r²SCAN run on Au5CuBi4 in I4 finished: N(E) within ~0.2 eV of E_F = 0.438 states/eV per atom, Hill shear modulus = 19.73 GPa, modulus of elasticity (Hill average) = 54.45 GPa, elastic modulus C11 = 105.8 GPa, elastic modulus C12 = 62.44 GPa, elastic modulus C13 = 57.63 GPa
GGA-PBEsol run on La4Ag2O in I4/mmm finished: N(E) within ~0.2 eV of E_F = 0.827 states/eV per atom, Hill shear modulus = 19.62 GPa, modulus of elasticity (Hill average) = 53.48 GPa, elastic modulus C11 = 102.6 GPa, elastic modulus C12 = 37.71 GPa, elastic modulus C13 = 51.59 GPa